Calculated properties

- ordered Hf₀.₇₅Zr₀.₂₅O₂ (C2/m, No. 12), under biaxial strain of -2% in the (001) plane: r2SCANh theoretical smallest direct gap 5.366 eV
- Sn2GePb2 (R3m): MACE-MPA-0 (machine-learned potential) elastic constant C44 7.18 GPa
- Ti3Sn (Fm-3m): DFT (PBE) (remark: without LO-TO splitting) top optical phonon 233 cm⁻¹
- WMoSSe₃ (P3m1, No. 156): PBE+D3(BJ) volume 19.2 Å³ per atom